Computed values

With r²SCAN, we obtain for orthorhombic Tb6Ni2Sn (space group Immm) an absorption of a small sphere in water (400 to 700 nm) of 18 μm²/μm³ and an absorption of a small sphere in water (700 to 1350 nm) of 5.7 μm²/μm³.

With r²SCAN+rVV10, we obtain for hexagonal La2Fe2I (space group P6_3/mmc) an absorption of a small sphere in water (400 to 700 nm) of 16 μm²/μm³ and an absorption of a small sphere in water (700 to 1350 nm) of 4.3 μm²/μm³.

Calculations on orthorhombic Ba5RhBi2 (space group Pbam) with r²SCAN+rVV10 yield a formation energy of -0.87 eV per atom.

Calculations on monoclinic Ba8InGa2 (space group C2/m) with r²SCAN yield a magnetic moment of 0.09 μB per atom.

Calculations on KInTe2 (space group I4/mcm) with r²SCAN+rVV10 yield a bulk modulus of 22 GPa.

With r²SCAN+rVV10, we obtain for monoclinic CuAlI2Br2 (space group C2) an electron mass (at 5° from the normal to the ab plane) of 0.33 m_e, an electron mass (along b) of 0.38 m_e and an electron mass (at 5° from a) of 0.43 m_e.

Calculations on orthorhombic Nd2NiB10 (space group Pbam) with r²SCAN yield an interband ε2 (3 eV) of 9.2 and an interband ε2 (5 eV) of 8.5.

With r²SCAN, we obtain for tetragonal Ni5Zn2Al (space group I4/mmm) a states at the Fermi level per eV per atom of its element (Ni 3d) of 0.65, a states at the Fermi level per eV per atom of its element (Zn 3d) of 0.016 and a states at the Fermi level per eV per atom of its element (Al 3p) of 0.27.

Calculations on rhombohedral Na2TlAgF6 (space group R3) with r²SCAN yield a nearest neighbours (Tl–F) of 2.16 Å, a nearest neighbours (Na–F) of 2.24 Å and a nearest neighbours (Ag–F) of 2.36 Å.

Calculations on MoNi6Ga (space group P4/mmm) with r²SCAN yield a formation energy of -0.15 eV per atom.

Calculations on hexagonal CsVI3 (space group P6_3/mmc) with HSE06 yield a calculated band gap of 3.68 eV.

With r²SCAN, we obtain for Pd4AuGa (space group Cmmm) a formation energy of -0.31 eV per atom.

With r²SCAN, we obtain for orthorhombic NbVCr (space group Imma) a states at the Fermi level of 0.45 per eV per atom.

With r²SCAN+rVV10, we obtain for Sr8P5Te (space group I-4) a shear modulus of 25.0 GPa, a Young's modulus of 62.8 GPa, a Poisson ratio of 0.26, a density of 4.02 g/cm³, a hydrostatic bulk modulus of 42.9 GPa and a universal anisotropy index of 0.42.

With r²SCAN+rVV10, we obtain for C8H7CuIN3 (space group P-1) an elastic constant (C45) of -0.1 GPa, an elastic constant (C46) of 2.1 GPa and an elastic constant (C56) of 0.0 GPa.

Calculations on monoclinic YAu6Sn (space group C2/m) with r²SCAN yield a shear modulus of 17.3 GPa, a Young's modulus of 49.4 GPa, a Poisson ratio of 0.42, a density of 14.9 g/cm³, a hydrostatic bulk modulus of 104 GPa and a universal anisotropy index of 1.3.